## TaTi3C4 [Cmmm]
PET-OMat-S (machine-learned potential) results
lowest zone-center optical phonon frequency (negative if imaginary): 171.9 cm-1

## B2NP [I-42d]
r2SCAN meta-GGA results
lowest zone-center optical phonon frequency (negative if imaginary): 411.5 cm-1
orientation-averaged phonon thermal conductivity at 300 K: 174.0 W/mK
c-axis κ_lat at 300 K: 163.9 W/mK
isotopically pure lattice thermal conductivity κ_pure at 300 K, averaged over x, y and z: 187.2 W/mK

## cobalt diantimonide [I4/mcm]
MACE-MPA-0 (machine-learned potential) results
lowest zone-center optical phonon frequency (negative if imaginary): 62.29 cm-1

## silicon phosphide [R-3m]
r2SCAN+D3(BJ) results
lowest zone-center optical phonon frequency (negative if imaginary): 116.2 cm-1
orientation-averaged phonon thermal conductivity at 300 K: 82.49 W/mK
in-plane (⊥ c) lattice thermal conductivity at 300 K: 120.9 W/mK
c-axis κ_lat at 300 K: 5.621 W/mK
isotopically pure lattice thermal conductivity κ_pure at 300 K, averaged over x, y and z: 85.00 W/mK